Calculated properties

PbVS3 in Cmc21 by SevenNet-0 (machine-learned potential) → volume 23.8 Å³ per atom
SnPbSSe in P2/m by MACE-MPA-0 (machine-learned potential) → bulk modulus 49 GPa